Simulation summary

1. CdZnSb2 (P21/c): DFT-HSE06 computed band gap 0.5 eV
2. SnBiAsS (#160): rev-vdW-DF2 (remark: without spin-orbit coupling) computed band gap 0.1 eV
3. Ti4O6NF (Cm): r²SCAN+U computed band gap 2.2 eV
4. BaSrBiAlO6 (F-43m): DFT-HSE06 computed band gap 1.5 eV